Simulation summary

According to transition-state theory on rev-vdW-DF2//r²SCAN+rVV10 (no better than guessing on published processes), the initial uptake of HfCl4 with no inhibitor on bare TiC(100) vs. amorphous SiO2 (4.1 OH nm⁻²) (precursor partial pressure 10 Pa) (remark: this method missed its lab check on sticking probabilities; first steps on ideal surfaces, not a film's selectivity; one patch of a glass that a learned potential made; the slab has a lower form; this approach missed its lab check on selectivity; uptake on TiC(100) may be too high) has a log10 of the uptake rate on TiC(100) over that on SiO2 (150 °C) of 0.1, a log10 of the uptake rate on TiC(100) over that on SiO2 (250 °C) of 0.4 and a log10 of the uptake rate on TiC(100) over that on SiO2 (350 °C) of 1.